Calculated properties

Q: What does PBEsol give for K2Ba2BiSb [P-4m2] (superlattice with 1/1 periodicity)?
A: The Hill shear modulus is 9.35 GPa, the Young's modulus (Voigt–Reuss–Hill average) is 24.25 GPa, the Poisson's ratio (Hill) is 0.296, the polycrystalline longitudinal elastic wave velocity vl is 2.800 km s⁻¹, the shear sound speed (polycrystalline) is 1.507 km s⁻¹ and the elastic Debye temperature θD is 139.9 K.

Task: estimate the PET-OMat-S (machine-learned potential) result for CrAu3 [Pm-3m].
Answer: Hill shear modulus 22.26 GPa, Young's modulus (Voigt–Reuss–Hill average) 62.82 GPa, c11 133.7 GPa, c12 109.8 GPa, c44 33.72 GPa and Poisson's ratio (Hill) 0.411

Q: What does SevenNet-l3i5 (machine-learned potential) give for In2SnBr2I2 [C2/m]?
A: The Hill shear modulus is 3.71 GPa, the Young's modulus (Voigt–Reuss–Hill average) is 9.87 GPa, the Poisson's ratio (Hill) is 0.331, the polycrystalline longitudinal elastic wave velocity vl is 1.815 km s⁻¹, the shear sound speed (polycrystalline) is 0.912 km s⁻¹ and the elastic Debye temperature θD is 88.61 K.

Task: estimate the PBEsol result for Ca2SiF8 [C2/m].
Answer: Hill shear modulus 25.78 GPa, Young's modulus (Voigt–Reuss–Hill average) 69.08 GPa, Poisson's ratio (Hill) 0.340, polycrystalline longitudinal elastic wave velocity vl 5.761 km s⁻¹ and shear sound speed (polycrystalline) 2.837 km s⁻¹

Q: What does PET-OMAD-S (machine-learned potential) give for TiRuIrGa [F-43m]?
A: The Hill shear modulus is 115.0 GPa, the Young's modulus (Voigt–Reuss–Hill average) is 295.0 GPa, the c11 is 368.2 GPa, the c12 is 155.3 GPa, the c44 is 121.1 GPa and the Poisson's ratio (Hill) is 0.283.

Q: What does PET-OMat-S (machine-learned potential) give for VNi2Si2 [P4/mbm]?
A: The Hill shear modulus is 92.31 GPa, the Young's modulus (Voigt–Reuss–Hill average) is 239.2 GPa, the c11 is 349.6 GPa, the c12 is 119.7 GPa, the c13 is 118.0 GPa and the c33 is 347.2 GPa.

Task: estimate the PET-OMAD-S (machine-learned potential) result for GaAl2Sb3 [C222].
Answer: Hill shear modulus 28.50 GPa, Young's modulus (Voigt–Reuss–Hill average) 71.26 GPa, Poisson's ratio (Hill) 0.250, HV (empirical estimate) 4.304 GPa, polycrystalline longitudinal elastic wave velocity vl 4.276 km s⁻¹ and shear sound speed (polycrystalline) 2.469 km s⁻¹

Task: estimate the PET-MAD-S 1.6 (machine-learned potential) result for Hf5Mo [Cmmm].
Answer: Hill shear modulus 56.62 GPa, Young's modulus (Voigt–Reuss–Hill average) 143.3 GPa, Poisson's ratio (Hill) 0.265, polycrystalline longitudinal elastic wave velocity vl 3.699 km s⁻¹, shear sound speed (polycrystalline) 2.090 km s⁻¹ and elastic Debye temperature θD 250.4 K

Q: What does PBEsol give for CaMnSi2O6 [R-3]?
A: The Hill shear modulus is 32.98 GPa, the Young's modulus (Voigt–Reuss–Hill average) is 88.07 GPa, the c11 is 181.8 GPa, the c12 is 77.04 GPa, the c13 is 58.31 GPa and the c33 is 98.48 GPa.

Task: estimate the PET-OMat-S (machine-learned potential) result for Ta3TiRh4 [I4/mmm].
Answer: Hill shear modulus 60.62 GPa, Young's modulus (Voigt–Reuss–Hill average) 166.4 GPa, c11 306.7 GPa, c12 148.1 GPa, c13 182.7 GPa and c33 326.2 GPa

Task: estimate the PET-OMat-S (machine-learned potential) result for B2NP [Pmn21].
Answer: Hill shear modulus 193.2 GPa, Young's modulus (Voigt–Reuss–Hill average) 450.1 GPa, Poisson's ratio (Hill) 0.165, HV (empirical estimate) 29.17 GPa, polycrystalline longitudinal elastic wave velocity vl 12.28 km s⁻¹ and shear sound speed (polycrystalline) 7.779 km s⁻¹

Q: What does WC give for MgTlBi [F-43m]?
A: The Hill shear modulus is 15.45 GPa, the Young's modulus (Voigt–Reuss–Hill average) is 40.60 GPa, the c11 is 69.73 GPa, the c12 is 19.81 GPa and the c44 is 11.09 GPa.